r2SCAN+rVV10 run on triclinic In2SiSeS2 [No. 2] finished: bulk modulus B = 20 GPa
r2SCAN run on trigonal ordered Mg0.2Zn0.8S [No. 156] finished: bulk modulus B = 74 GPa